CdHgZn2S4 in Cm, +1.5% uniaxial strain along [010] by r²SCAN -> average volume per atom 23 Å³/atom
V3Ru2Ir intermetallic in C2/m by r²SCAN -> average volume per atom 14 Å³/atom
Fr2RbBiH2F4 in I4/mmm by SCAN+rVV10 -> average volume per atom 23 Å³/atom
VB4 in C2/m by HSE -> average volume per atom 8 Å³/atom